{"compound": "BaGaBi2", "space_group": "C2/c", "method": "r2SCAN+rVV10", "mean Bader charge (Ba) [e]": 1.26, "mean Bader charge (Ga) [e]": -0.10, "mean Bader charge (Bi) [e]": -0.58}
{"compound": "Ca1 Sn2 Sr1", "space_group": "P4/mmm, No. 123", "method": "r²SCAN", "mean Bader charge (Sr) [e]": 1.27, "mean Bader charge (Ca) [e]": 1.33, "mean Bader charge (Sn) [e]": -1.30}